Calculated properties

InGaAsBi (space group R3m) by PBE (remark: doubtful) => elastic modulus C<sub>44</sub> 19.15 GPa, Poisson's ratio ν<sub>H</sub> in the Hill approximation 0.286, polycrystalline longitudinal sound velocity 3.354 km s⁻¹, isotropic aggregate V<sub>S</sub> 1.835 km s⁻¹, elastic Debye temperature θ<sub>D</sub> 193.3 K
Sn<sub>3</sub>GeS<sub>7</sub>Se (space group P3m1, No. 156) by PET-OMAD-S+D3(BJ) (machine-learned potential) => elastic modulus C<sub>44</sub> 15.76 GPa, highest phonon frequency at q = 0 for the cell used in the calculation 363.6 cm^-1, E<sub>mix</sub> (ref. Sn<sub>4</sub>S<sub>7</sub>Se and Ge<sub>4</sub>S<sub>7</sub>Se, both P3m1) 23.26 meV atom⁻¹
YLu<sub>3</sub>Hf<sub>8</sub>Zr<sub>4</sub> (space group P-6m2, No. 187) by MACE-MPA-0 (machine-learned potential) => elastic modulus C<sub>44</sub> 39.17 GPa, highest phonon frequency at q = 0 for the cell used in the calculation 116.5 cm^-1, E<sub>mix</sub> (ref. LuHf<sub>2</sub>Zr and YHf<sub>2</sub>Zr, both P-6m2) 0.454 meV atom⁻¹, Poisson's ratio ν<sub>H</sub> in the Hill approximation 0.282, polycrystalline longitudinal sound velocity 3.566 km s⁻¹, isotropic aggregate V<sub>S</sub> 1.965 km s⁻¹
ferroelectric LiNbO<sub>3</sub> by CHGNet 0.3.0 (machine-learned potential) => elastic modulus C<sub>44</sub> 43.03 GPa, Poisson's ratio ν<sub>H</sub> in the Hill approximation 0.297, polycrystalline longitudinal sound velocity 5.833 km s⁻¹, isotropic aggregate V<sub>S</sub> 3.131 km s⁻¹, elastic Debye temperature θ<sub>D</sub> 465.8 K; vs experiment: C44 = 59.65 GPa (single crystal, 299 K), Poisson's ratio = 0.25, longitudinal speed of sound = 7.43 km/s (single crystal, 290 K, at 500 MHz, pulse echo), transverse speed of sound = 3.777 km/s (trigonal, single crystal, 293 K, Hill average of single-crystal constants, adiabatic, resonance), Debye temperature = 572.2 K (298 K, from elastic constants, Hill average from single-crystal elastic constants, ultrasonic pulse)
NbSiC<sub>2</sub> (space group P6<sub>3</sub>mc, No. 186) by SevenNet-0 (machine-learned potential) (remark: doubtful: it relaxed to a cell whose proportions differ from the given one's by over 8%) => elastic modulus C<sub>44</sub> 65.01 GPa
In<sub>2</sub>TeSe (space group R3m, No. 160) by MACE-MPA-0+D3(BJ) (machine-learned potential) => elastic modulus C<sub>44</sub> 9.84 GPa, Poisson's ratio ν<sub>H</sub> in the Hill approximation 0.262
MgGeN<sub>2</sub> (space group R3m, No. 160) by PET-MAD-S 1.6 (machine-learned potential) => elastic modulus C<sub>44</sub> 65.79 GPa, Poisson's ratio ν<sub>H</sub> in the Hill approximation 0.249, polycrystalline longitudinal sound velocity 7.529 km s⁻¹, isotropic aggregate V<sub>S</sub> 4.350 km s⁻¹, elastic Debye temperature θ<sub>D</sub> 629.0 K
MnBi<sub>2</sub>Se<sub>2</sub>Te<sub>2</sub> (space group R-3m, No. 166) by SevenNet-l3i5+D3(BJ) (machine-learned potential) => elastic modulus C<sub>44</sub> 24.62 GPa, Poisson's ratio ν<sub>H</sub> in the Hill approximation 0.306
Cd<sub>4</sub>HgS<sub>5</sub> (space group R3m, No. 160) by Stillinger-Weber (force field) => elastic modulus C<sub>44</sub> 34.49 GPa, Poisson's ratio ν<sub>H</sub> in the Hill approximation 0.249, polycrystalline longitudinal sound velocity 4.564 km s⁻¹, isotropic aggregate V<sub>S</sub> 2.637 km s⁻¹, elastic Debye temperature θ<sub>D</sub> 298.5 K
LiNbO3-type LiTaO<sub>3</sub> by PBE => elastic modulus C<sub>44</sub> 81.34 GPa, Poisson's ratio ν<sub>H</sub> in the Hill approximation 0.223, polycrystalline longitudinal sound velocity 5.639 km s⁻¹, isotropic aggregate V<sub>S</sub> 3.369 km s⁻¹, elastic Debye temperature θ<sub>D</sub> 501.7 K; vs experiment: C44 = 96 GPa (single crystal, 298 K, constant electric field), Poisson's ratio = 0.207 (trigonal, 298 K, Hill average of single-crystal elastic constants), longitudinal speed of sound = 6.2 km/s (single crystal), transverse speed of sound = 3.6 km/s, Debye temperature = 452 K (single crystal, diffraction)
GeSi<sub>3</sub>C<sub>3</sub>Sn (space group P3m1, No. 156) by PET-OMAD-S (machine-learned potential) => elastic modulus C<sub>44</sub> 64.60 GPa
Zn<sub>3</sub>Si<sub>2</sub>GeN<sub>6</sub> (space group P31m, No. 157) by PBE => elastic modulus C<sub>44</sub> 69.99 GPa, Poisson's ratio ν<sub>H</sub> in the Hill approximation 0.271, polycrystalline longitudinal sound velocity 7.317 km s⁻¹, isotropic aggregate V<sub>S</sub> 4.100 km s⁻¹, elastic Debye temperature θ<sub>D</sub> 608.0 K
CaCdZnSb<sub>2</sub> (space group P3m1, No. 156) by PET-MAD-S 1.6 (machine-learned potential) => elastic modulus C<sub>44</sub> 15.00 GPa
Ta<sub>2</sub>Nb<sub>3</sub>CN<sub>4</sub> (space group I4/mmm, No. 139) by PET-OMat-S (machine-learned potential) => elastic modulus C<sub>44</sub> 76.80 GPa
FeCo<sub>2</sub>Si<sub>6</sub> (space group P-3m1, No. 164) by PET-OMat-S (machine-learned potential) => elastic modulus C<sub>44</sub> 62.58 GPa, Poisson's ratio ν<sub>H</sub> in the Hill approximation 0.292, polycrystalline longitudinal sound velocity 6.938 km s⁻¹, isotropic aggregate V<sub>S</sub> 3.757 km s⁻¹, elastic Debye temperature θ<sub>D</sub> 531.7 K
Al<sub>2</sub>NP (space group R3m, No. 160) by PBE => elastic modulus C<sub>44</sub> 53.06 GPa
AlGaO3 (space group R3c) by r2SCAN => elastic modulus C<sub>44</sub> 116.3 GPa, Poisson's ratio ν<sub>H</sub> in the Hill approximation 0.270, polycrystalline longitudinal sound velocity 8.896 km s⁻¹, isotropic aggregate V<sub>S</sub> 4.992 km s⁻¹, elastic Debye temperature θ<sub>D</sub> 794.0 K
Co3Pt3Ni2 (space group R3m) by PET-OMat-S (machine-learned potential) => elastic modulus C<sub>44</sub> 68.33 GPa
LiGaS<sub>2</sub> (space group P-3m1, No. 164) by PET-OMAD-S (machine-learned potential) => elastic modulus C<sub>44</sub> 25.09 GPa, Poisson's ratio ν<sub>H</sub> in the Hill approximation 0.265, polycrystalline longitudinal sound velocity 5.648 km s⁻¹, isotropic aggregate V<sub>S</sub> 3.193 km s⁻¹, elastic Debye temperature θ<sub>D</sub> 417.8 K
YSc5N6 (space group P-3m1) by PET-MAD-S 1.6 (machine-learned potential) => elastic modulus C<sub>44</sub> 157.3 GPa, Poisson's ratio ν<sub>H</sub> in the Hill approximation 0.169
MnFeTe<sub>2</sub> (space group P-3m1, No. 164) by MACE-MPA-0 (machine-learned potential) => elastic modulus C<sub>44</sub> 38.40 GPa
SnGe (space group P6<sub>3</sub>mc, No. 186) by PET-MAD-S 1.6 (machine-learned potential) => elastic modulus C<sub>44</sub> 23.17 GPa, Poisson's ratio ν<sub>H</sub> in the Hill approximation 0.272, polycrystalline longitudinal sound velocity 3.996 km s⁻¹, isotropic aggregate V<sub>S</sub> 2.236 km s⁻¹, elastic Debye temperature θ<sub>D</sub> 241.0 K
Mn<sub>3</sub>InC (space group Pm-3m, No. 221) by PBEsol => elastic modulus C<sub>44</sub> 108.1 GPa, largest local magnetic moment (spin contribution) 1.474 Bohr magnetons, Poisson's ratio ν<sub>H</sub> in the Hill approximation 0.259, polycrystalline longitudinal sound velocity 6.678 km s⁻¹, isotropic aggregate V<sub>S</sub> 3.807 km s⁻¹, elastic Debye temperature θ<sub>D</sub> 558.0 K
ilmenite-type ZnSnO<sub>3</sub> by PBE => elastic modulus C<sub>44</sub> 18.75 GPa
Zn2STe (space group P3m1) by PBEsol => elastic modulus C<sub>44</sub> 21.93 GPa
gallium vanadium carbide GaVC₂ (space group P6₃mc) by PET-OMAD-S (machine-learned potential) => elastic modulus C<sub>44</sub> 53.01 GPa, Poisson's ratio ν<sub>H</sub> in the Hill approximation 0.345, polycrystalline longitudinal sound velocity 6.844 km s⁻¹, isotropic aggregate V<sub>S</sub> 3.327 km s⁻¹, elastic Debye temperature θ<sub>D</sub> 489.2 K
K<sub>4</sub>IrO<sub>4</sub> (space group I4/m, No. 87) by MACE-MPA-0+D3(BJ) (machine-learned potential) => elastic modulus C<sub>44</sub> 5.09 GPa
RuRh2Co2 (space group I4/mmm) by PET-OMat-S (machine-learned potential) => elastic modulus C<sub>44</sub> 166.3 GPa
Fe<sub>5</sub>PtNi<sub>4</sub> (space group P4/mmm, No. 123) by PET-OMat-S (machine-learned potential) => elastic modulus C<sub>44</sub> 119.7 GPa, Poisson's ratio ν<sub>H</sub> in the Hill approximation 0.193, polycrystalline longitudinal sound velocity 4.898 km s⁻¹, isotropic aggregate V<sub>S</sub> 3.023 km s⁻¹, elastic Debye temperature θ<sub>D</sub> 435.6 K
NiCuAl3 (space group P3m1) by EAM (force field) => elastic modulus C<sub>44</sub> 18.27 GPa, Poisson's ratio ν<sub>H</sub> in the Hill approximation 0.441, polycrystalline longitudinal sound velocity 4.895 km s⁻¹, isotropic aggregate V<sub>S</sub> 1.589 km s⁻¹, elastic Debye temperature θ<sub>D</sub> 214.3 K
TiMoN<sub>2</sub> (space group P-3m1, No. 164) by SevenNet-l3i5 (machine-learned potential) => elastic modulus C<sub>44</sub> 59.20 GPa
IrCo<sub>2</sub>Ni (space group P3m1, No. 156) by PET-OMat-S (machine-learned potential) => elastic modulus C<sub>44</sub> 84.32 GPa